Q: What does r2SCAN+rVV10 give for tetragonal ZnSnAs₂(110) on monoclinic MgMoO₄(110)?
A: The work of separation per unit area is 0.288 J/m², the d_min (film–substrate) is 2.29 Å and the interface dipole (ID) is 0.397 eV.

Task: estimate the r2SCAN+rVV10 result for cubic GaN(111)A on rhombohedral YOF(0001).
Answer: work of separation per unit area 1.16 J/m², d_min (film–substrate) 1.91 Å and interface dipole (ID) 1.51 eV

Q: What does r2SCAN+rVV10 give for cubic Sc₄C₃(100) on rhombohedral Ga₂O₃(011̄2)?
A: The work of separation per unit area is 2.88 J/m², the d_min (film–substrate) is 1.94 Å and the interface dipole (ID) is -1.10 eV.

Task: estimate the r2SCAN+rVV10 result for CsCl-type NdHg(110) on bcc Ta(110).
Answer: work of separation per unit area 2.85 J/m², d_min (film–substrate) 2.93 Å and Φ(NdHg) − Φ(Ta) -1.52 eV

Task: estimate the r2SCAN+rVV10 result for Ruddlesden-Popper Ca₃Ti₂O₇(110) on hexagonal ZnO(101̄0), lattice match 2.
Answer: work of separation per unit area 1.30 J/m², d_min (film–substrate) 1.98 Å and interface dipole (ID) -0.970 eV

Q: What does r2SCAN+rVV10 give for trigonal Te(101̄0) on cubic PbS(100)?
A: The work of separation per unit area is 0.361 J/m², the d_min (film–substrate) is 3.28 Å and the interface dipole (ID) is 0.179 eV.

Task: estimate the r2SCAN+rVV10 result for 4H SiC(101̄0) on rutile CoF₂(110).
Answer: work of separation per unit area 1.71 J/m², d_min (film–substrate) 1.65 Å and interface dipole (ID) -0.0633 eV

Task: estimate the r2SCAN+rVV10 result for TiSi₂(010) (Fddd) on α-SnWO₄(010) (remark: this method failed a lab check: work of separation).
Answer: work of separation per unit area 1.12 J/m²

Q: What does r2SCAN+rVV10 give for cubic LaSn₃(110) on cubic ZrOS(110) (remark: this method failed a lab check: work of separation)?
A: The work of separation per unit area is 1.00 J/m².

Task: estimate the r2SCAN+rVV10 result for cubic Ca₃BiN(110) on orthorhombic ScAlN₂(110) [wurtzite (10-10)].
Answer: work of separation per unit area 1.44 J/m², d_min (film–substrate) 2.38 Å and interface dipole (ID) -0.0716 eV

Task: estimate the r2SCAN+rVV10 result for monoclinic ScAl₃N₄(010) [wurtzite (11-20)] on hexagonal MoSe₂(0001).
Answer: work of separation per unit area 0.431 J/m², d_min (film–substrate) 3.02 Å and interface dipole (ID) -0.181 eV

Task: estimate the r2SCAN+rVV10 result for Fm-3m Al(110) on Fd-3m La2Hf2O7(110) (remark: this method failed a lab check: work of separation).
Answer: work of separation per unit area 0.991 J/m²